1. strontium calcium germanide SrCaGe in P4/nmm, tetragonal: G₀W₀@r2SCAN (with r2SCAN's spin-orbit coupling added) calculated lowest direct G₀W₀ quasiparticle gap including SOC 1.16 eV, calculated minimum direct gap minus fundamental gap from G0W0 with spin-orbit coupling 0.06 eV
2. CdAlSbS in Cc, monoclinic: G₀W₀@r2SCAN (with r2SCAN's spin-orbit coupling added) calculated lowest direct G₀W₀ quasiparticle gap including SOC 1.88 eV, calculated minimum direct gap minus fundamental gap from G0W0 with spin-orbit coupling 0.09 eV
3. In₅As₃S₃ in Pmm2, orthorhombic: G₀W₀@r2SCAN (with r2SCAN's spin-orbit coupling added) calculated lowest direct G₀W₀ quasiparticle gap including SOC 1.14 eV, calculated minimum direct gap minus fundamental gap from G0W0 with spin-orbit coupling 0.00 eV
4. La₂O₂Te (lanthanum oxytelluride) in I4/mmm, tetragonal: G₀W₀@r2SCAN (with r2SCAN's spin-orbit coupling added) calculated lowest direct G₀W₀ quasiparticle gap including SOC 3.66 eV, calculated minimum direct gap minus fundamental gap from G0W0 with spin-orbit coupling 0.49 eV
5. Mg₂PN₃ in Cmc2₁, orthorhombic: G₀W₀@r2SCAN calculated lowest direct G₀W₀ quasiparticle gap including SOC 6.60 eV, calculated minimum direct gap minus fundamental gap from G0W0 with spin-orbit coupling 0.77 eV
6. Ba2AuScO4 in P4/mmm: G₀W₀@r2SCAN (with r2SCAN's spin-orbit coupling added) calculated lowest direct G₀W₀ quasiparticle gap including SOC 3.49 eV, calculated minimum direct gap minus fundamental gap from G0W0 with spin-orbit coupling 0.16 eV
7. ordered Mg₀.₇₅Hg₀.₂₅Te in I4̄2m, tetragonal: G₀W₀@r2SCAN (with r2SCAN's spin-orbit coupling added) calculated lowest direct G₀W₀ quasiparticle gap including SOC 2.59 eV, calculated minimum direct gap minus fundamental gap from G0W0 with spin-orbit coupling 0.00 eV
8. arsenopyrite-type FeAsTe: G₀W₀@r2SCAN (with r2SCAN's spin-orbit coupling added) calculated lowest direct G₀W₀ quasiparticle gap including SOC 1.05 eV, calculated minimum direct gap minus fundamental gap from G0W0 with spin-orbit coupling 0.07 eV
9. smirnite (Bi₂O₂(TeO₃)): G₀W₀@r2SCAN (with r2SCAN's spin-orbit coupling added) calculated lowest direct G₀W₀ quasiparticle gap including SOC 3.74 eV, calculated minimum direct gap minus fundamental gap from G0W0 with spin-orbit coupling 0.00 eV
10. CaFe2O4-type BaLa₂O₄: G₀W₀@r2SCAN (with r2SCAN's spin-orbit coupling added) calculated lowest direct G₀W₀ quasiparticle gap including SOC 5.06 eV, calculated minimum direct gap minus fundamental gap from G0W0 with spin-orbit coupling 0.07 eV
11. Rb₂W(O₂)₄ in P2₁/c, monoclinic: G₀W₀@r2SCAN (with r2SCAN's spin-orbit coupling added) calculated lowest direct G₀W₀ quasiparticle gap including SOC 5.57 eV, calculated minimum direct gap minus fundamental gap from G0W0 with spin-orbit coupling 0.08 eV
12. SnTeS in P2₁/c, monoclinic: G₀W₀@r2SCAN (with r2SCAN's spin-orbit coupling added) calculated lowest direct G₀W₀ quasiparticle gap including SOC 1.85 eV, calculated minimum direct gap minus fundamental gap from G0W0 with spin-orbit coupling 0.00 eV
13. rock-salt gallium nitride: G₀W₀@r2SCAN (with r2SCAN's spin-orbit coupling added) calculated lowest direct G₀W₀ quasiparticle gap including SOC 4.16 eV, calculated minimum direct gap minus fundamental gap from G0W0 with spin-orbit coupling 2.22 eV
14. zinc-blende ZnS in F4̄3m, cubic: G₀W₀@r2SCAN (with r2SCAN's spin-orbit coupling added) calculated lowest direct G₀W₀ quasiparticle gap including SOC 3.68 eV, calculated minimum direct gap minus fundamental gap from G0W0 with spin-orbit coupling 0.00 eV
15. Hg2CdSeS2 in Cmc21: G₀W₀@r2SCAN (with r2SCAN's spin-orbit coupling added) calculated lowest direct G₀W₀ quasiparticle gap including SOC 0.63 eV, calculated minimum direct gap minus fundamental gap from G0W0 with spin-orbit coupling 0.00 eV
16. ordered BeGe₀.₅Si₀.₅N₂ in I4̄, tetragonal: G₀W₀@r2SCAN (with r2SCAN's spin-orbit coupling added) calculated lowest direct G₀W₀ quasiparticle gap including SOC 5.50 eV, calculated minimum direct gap minus fundamental gap from G0W0 with spin-orbit coupling 0.11 eV